DFT results

Task: estimate the PET-MAD-S 1.6 (machine-learned potential) result for Mg4SnSSe4 (R3m, No. 160).
Answer: bulk modulus B0 64 GPa

Q: What does GGA-PBEsol give for monoclinic AlNbO4 (C2/m)?
A: The bulk modulus B0 is 187 GPa.

Task: estimate the GGA-PBEsol result for ZrTiAu (I4mm, No. 107).
Answer: bulk modulus B0 139 GPa

Task: estimate the GGA-PBEsol result for MgZnAl4O8 (R3m).
Answer: bulk modulus B0 197 GPa